Calculated properties

With DFT-r2SCAN, we obtain for Cs$_{2}$F$_{6}$Np in #164 a maximum local magnetic moment of 2.57 Bohr magnetons and a μ$_{0M}$ of 0.00 T. With r²SCAN+rVV10, we obtain for ClSb$_{2}$Se in #166 an enthalpy of formation of -0.44 eV/atom. Calculations on Be3Ti5Ta2N9 in R3m with DFT-r2SCAN yield a ΔE vs. competing phases of 34 meV atom⁻¹. With DFT-PBE, we obtain for CsCu$_{2}$Se$_{4}$V in #40 a magnetic moment of 0.00 μ_B/atom. With Slack's formula on r²SCAN's elastic constants, we obtain for AcBiO$_{6}$Ra$_{2}$ in #12 a phonon thermal conductivity at room temperature (Slack model) of 2.1 W/(m K). Calculations on RbMnO2 in Pnma with DFT-PBE yield an atomic volume of 17.8 Å³/atom. Calculations on Ba$_{3}$H$_{4}$O$_{9}$Sn$_{2}$ in #12 with r²SCAN+rVV10 yield an enthalpy of formation of -2.11 eV/atom. With DFT-r2SCAN, we obtain for Ca$_{2}$N$_{2}$Y in #194 a calculated density of 3.25 g/cc, a cohesive energy per atom of 4.88 eV/atom and a total DOS at the Fermi energy of 0.144 per eV per atom. Calculations on ReScZn in #63 with DFT-r2SCAN yield an atomic volume of 16.7 Å³/atom. When Ta2B (I4/mcm) is measured, the density is 15.2 g/cm³ (tetragonal). Calculations on Ta2B in I4/mcm with DFT-r2SCAN yield a calculated density of 15.19 g/cc, a ΔE vs. competing phases of 31 meV atom⁻¹, a cohesive energy per atom of 7.95 eV/atom and a total DOS at the Fermi energy of 0.44 per eV per atom. With r²SCAN+rVV10, we obtain for Sc2InCl2F5 in Amm2 a magnetic moment of 0.00 μ_B/atom. Calculations on Br$_{6}$FeNb in #162 (double counting: fixed, kelvin: 600) with PBEsol+DMFT at 600 K with a fixed double counting yield a share of the density of states projected onto magnetic ions at the poorer gap edge in dynamical mean-field theory (0 if there is no gap or a wide band sets it) of 0.0 %.